Q: What does SevenNet-l3i5+D3(BJ) (machine-learned potential) give for TiAsPO6F2 (P3m1, no. 156)?
A: The formation energy is -2.2 eV per atom.

Q: What does PBEsol give for BaLaCuO4 (I4mm, no. 107) ((001) in-plane biaxial strain of +1%)?
A: The lowest optical phonon at the zone centre (negative if imaginary) is 90.38 cm⁻¹.

Task: estimate the WC result for CsRbK2Cl4 (P2/m, no. 10).
Answer: lowest optical phonon at the zone centre (negative if imaginary) 46.96 cm⁻¹

Task: estimate the PBEsol result for BaSrMoWO8 (I-4m2, no. 119).
Answer: elastic Debye temperature 253.8 K

Q: What does Tersoff (force field) give for beta-cristobalite silicon dioxide (I-42d, no. 122) ((110) in-plane biaxial strain of +1.5%)?
A: The lowest optical phonon at the zone centre (negative if imaginary) is 138.0 cm⁻¹.

Q: What does HISS give for In4Ga3P7 (R3m, no. 160) (using the In4Ga3As7 cell parameters)?
A: The calculated smallest direct gap is 1.213 eV.

Q: What does mBEEF give for Pb2BO3Br (P321, no. 150)?
A: The electron effective mass is 0.88 electron masses.

Task: estimate the MACE-MPA-0 (machine-learned potential) result for VTaCB (P-6m2, no. 187).
Answer: shear modulus (Hill average) 70.72 GPa, Young's modulus (Hill average) 192.2 GPa, elastic constant C11 278.1 GPa, elastic constant C12 237.8 GPa, elastic constant C13 101.6 GPa and elastic constant C33 639.8 GPa

Q: What does LDA give for TiNbRu2 (Fm-3m, no. 225)?
A: The Poisson's ratio (Hill average) is 0.371, the longitudinal speed of sound in a polycrystal is 6.027 km/s, the transverse speed of sound in a polycrystal is 2.728 km/s and the elastic Debye temperature is 375.2 K.

Task: estimate the r2SCAN result for wurtzite BeS (P63mc) (at 4.5 GPa).
Answer: calculated smallest direct gap 5.664 eV

Task: estimate the PET-OMAD-S (machine-learned potential) result for RhPb2 (I4/mcm, no. 140) (using the RhSn2 cell parameters).
Answer: lowest optical phonon at the zone centre (negative if imaginary) 69.48 cm⁻¹

Task: estimate the r2SCAN result for scheelite-type LuVO4 (I41/a) (+1.5% shear strain between [100] and [001]).
Answer: mean distance to the nearest neighbour 1.818 Å, shortest distance from V to its first shell of neighbours 1.722 Å and longest distance from V to its first shell of neighbours 1.726 Å

Task: estimate the r2SCAN result for TiSi3O8 (P2/m, no. 10).
Answer: elastic Debye temperature 1083 K

Task: estimate the MS1 result for W2Cr3Fe (Amm2).
Answer: calculated band gap 0.0 eV

Task: estimate the r2SCAN result for Si2GeAl (Cm, no. 8).
Answer: electron-phonon coupling constant λ 0.738 and electrons' mean free path at 300 K 7.853 nm

Q: What does r2SCAN give for TaW5 (P-1, no. 2)?
A: The lattice constant a is 3.182 Å, the lattice constant b is 5.288 Å, the lattice constant c is 6.382 Å, the density is 18.81 g/cm³, the mean distance to the nearest neighbour is 2.743 Å and the mean distance from Ta to its 8 nearest neighbours is 2.779 Å.